transition-state theory on r2SCAN+rVV10 (no better than guessing on published processes) run on bare W(110) vs. a-SiO2 (4.1 OH/nm²), initial uptake of bis(cyclopentadienyl)dimethylhafnium after the inhibitor aniline (100 Pa; a layer with a one-molecule gap in each cell wherever it stays), under 10 Pa of precursor (remark: this method missed its lab check on sticking probabilities; first steps on ideal surfaces, not a film's selectivity; one patch of a glass that a learned potential made; the limits are for a further step that takes 1 s or no time; the slab has a lower form; this approach missed its lab check on selectivity; uptake on W(110) is rough) finished: log10 uptake-rate ratio, W(110) over SiO2, at 250 °C (lower bound) = -6.3, log10 uptake-rate ratio, W(110) over SiO2, at 350 °C (lower bound) = -8.2, upper limit of the log10 uptake-rate ratio W(110)/SiO2 at 250 °C = 0.0, upper limit of the log10 uptake-rate ratio W(110)/SiO2 at 350 °C = 0.3